{"formula": "Ba-alloyed RP Sr4Ti3O10 (4 Sr → Ba per 2 f.u.)", "case": "lowest arrangement found, stress-free, space group Fmm2", "xc": "DFT-PBEsol", "remark": "not checked against measurements", "lowest zone-center optical phonon (34-atom cell, no LO-TO splitting) [cm-1]": 61, "highest zone-center optical phonon (34-atom cell, no LO-TO splitting) [cm-1]": 763}
{"formula": "rock-salt BaO with 1 Mg for Ba in 16 formula units", "case": "stress-free, space group R3m", "xc": "DFT-PBEsol", "remark": "not checked against measurements", "lowest zone-center optical phonon (32-atom cell, no LO-TO splitting) [cm-1]": 48, "highest zone-center optical phonon (32-atom cell, no LO-TO splitting) [cm-1]": 482}
{"formula": "perovskite SrTiO3:Nd,Al (4 Nd_Sr + 4 Al_Ti per 8 f.u.)", "case": "one quasi-random cell, stress-free, space group Cc", "xc": "DFT-PBEsol", "remark": "not checked against measurements", "lowest zone-center optical phonon (40-atom cell, no LO-TO splitting) [cm-1]": 45, "highest zone-center optical phonon (40-atom cell, no LO-TO splitting) [cm-1]": 803}
{"formula": "anatase TiO2 with 2 Y for Ti and 1 O vacancy in 24 formula units", "case": "lowest arrangement found, stress-free, space group Pm", "xc": "DFT-PBEsol", "remark": "not checked against measurements", "lowest zone-center optical phonon (71-atom cell, no LO-TO splitting) [cm-1]": 50, "highest zone-center optical phonon (71-atom cell, no LO-TO splitting) [cm-1]": 919}
{"formula": "rock-salt MgO supercell with 8 of its 16 Mg atoms replaced by Be", "case": "one quasi-random cell, stress-free, space group P1", "xc": "DFT-PBEsol", "remark": "not checked against measurements; the rock-salt cell is probably only metastable; the rock-salt cell is far from its ideal form", "lowest zone-center optical phonon (32-atom cell, no LO-TO splitting) [cm-1]": 120}
{"formula": "rock-salt (B1) MgO in which 2 Mg are replaced by Hf and 2 Mg are removed, per 16 formula units", "case": "lowest arrangement found, stress-free, space group C2/m", "xc": "DFT-PBEsol", "remark": "not checked against measurements", "lowest zone-center optical phonon (30-atom cell, no LO-TO splitting) [cm-1]": 123, "highest zone-center optical phonon (30-atom cell, no LO-TO splitting) [cm-1]": 713}
{"formula": "rock-salt (B1) MgO in which 2 Mg are replaced by Ti and 2 Mg are removed, per 16 formula units", "case": "lowest arrangement found, stress-free, space group C2/m", "xc": "DFT-PBEsol", "remark": "not checked against measurements", "lowest zone-center optical phonon (30-atom cell, no LO-TO splitting) [cm-1]": 159, "highest zone-center optical phonon (30-atom cell, no LO-TO splitting) [cm-1]": 711}
{"formula": "rutile TiO2–HfO2 with (101) superlattice ordering", "case": "1 and 3 cation planes in turn, stress-free, space group Pc", "xc": "DFT-PBEsol", "remark": "not checked against measurements", "lowest zone-center optical phonon (48-atom cell, no LO-TO splitting) [cm-1]": 73, "highest zone-center optical phonon (48-atom cell, no LO-TO splitting) [cm-1]": 803}